When the neutral O vacancy (next to 1 Ge) in melilite-type Ba2FeGe2O7 (calculated in a cell of 48 atoms) is calculated with HISS, the calculated occupied-unoccupied gap is 3.413 eV, the total spin moment per cell is 16 μ_B and the largest local magnetic moment (spin contribution) is 3.492 μ_B.
We ran GGA-PBEsol on Te substituting for Se (site 1 of 3) in CdHg3Se4 (space group Pmn21) (1 in 16) and found that its calculated occupied-unoccupied gap is 0.000 eV.
We ran r²SCAN on neutral interstitial In in AlAs8In7 (space group R3m, No. 160) (calculated in a cell of 48 atoms) and found that its calculated occupied-unoccupied gap is 0.000 eV.
When neutral As on the Be site in AsBeHSr (space group P4/nmm, No. 129) (calculated in a cell of 32 atoms) is calculated with revM06, the calculated occupied-unoccupied gap is 0.000 eV.
When S-site As in CuAu-ordered CuInS2 (space group P-4m2, No. 115) (1/16 substitution) is calculated with GGA-PBEsol, the calculated occupied-unoccupied gap is 0.000 eV.
We ran sX-LDA on neutral interstitial Al in Al4In2P5Sb (space group P3m1, No. 156) (calculated in a cell of 36 atoms) and found that its calculated occupied-unoccupied gap is 0.000 eV.
We ran LDA+U on MgO10P2V2 (space group C2/m, No. 12) and found that its calculated occupied-unoccupied gap is 1.974 eV.
When In3GaSe4 (space group R3m) is calculated with SG4, the calculated occupied-unoccupied gap is 0.000 eV.
We ran BEEF-vdW on Cd-site Li in NaCl-type CdSe (Li doping level: 25%) and found that its calculated occupied-unoccupied gap is 0.000 eV.
We ran LDA+U on Li-site Co (site 1 of 3) in Li7O6Ta (space group R3, No. 146) (1/14 substitution) and found that its calculated occupied-unoccupied gap is 2.012 eV.
We ran HSE06+D3(BJ) on Ga-site Pb (site 4 of 5) in Ga5In3Se8 (space group P3m1, No. 156) (1/15 substitution) and found that its calculated occupied-unoccupied gap is 0.251 eV and its largest local magnetic moment (spin contribution) is 0.132 μ_B.
When S6Se4Sn3Ti2 (space group P3m1, No. 156) is calculated with vdW-DF-C09, the calculated occupied-unoccupied gap is 0.132 eV.
When Ge4K2Rb5SrZn4 (space group P1, No. 1) (middle impurity pair) is calculated with r²SCAN, the calculated occupied-unoccupied gap is 0.000 eV.
We ran AM05 on Si substituting for In (site 2 of 3) in In3Al3P5As (space group P1) (1 in 6) and found that its calculated occupied-unoccupied gap is 0.000 eV.
We ran HSE on neutral Sb on the In site (site 7 of 8) in AsIn4P2Sb (space group Pm, No. 6) (calculated in a cell of 32 atoms) and found that its calculated occupied-unoccupied gap is 0.000 eV, its total spin moment per cell is 0.001 μ_B and its largest local magnetic moment (spin contribution) is 0.001 μ_B.
When Mo substituting for In in InNbO4 (space group P2/c) (1 in 4) is calculated with B3PW91, the calculated occupied-unoccupied gap is 2.443 eV, the total spin moment per cell is 3 μ_B and the largest local magnetic moment (spin contribution) is 2.456 μ_B.